Simulation summary

| Crystal | Case | Functional | Isotropic ¹⁴N hyperfine coupling a [MHz] | Axial ¹⁴N hyperfine coupling b (A∥ = a + 2b) [MHz] | Quadrupole coupling eQVzz/h of ¹⁴N [MHz] | Net spin on the atom (in its Voronoi cell) [electrons] |
|---|---|---|---|---|---|---|
| wurtzite AlN | antimony on the nitrogen site (Sb_{N}), charge +1, spin 1/2, about C3v symmetry, nucleus: N with 4 Al at 1.87 to 1.92 Å, 3.29 Å from the atom with the most spin, mean of 3 alike | DD-PBE0 on HSE06 geometries | 6.22 | 1.98 | 0.44 | 0.039 |